DFT results

1. AlMe2Cl adsorbed on bare wurtzite ZnO(10-10), coverage 0.75 per nm², intact: r2SCAN+rVV10 (remark: at best metastable, as a reacted form is lower in r2SCAN+rVV10) shortest bond length between an Cl atom of the adsorbate and an Zn atom of the surface 2.33 Å, shortest bond length between an Al atom of the adsorbate and an O atom of the surface 1.81 Å, largest change in Al–Cl bond distance upon adsorption 0.210 Å, largest change in Al–C bond distance upon adsorption 0.030 Å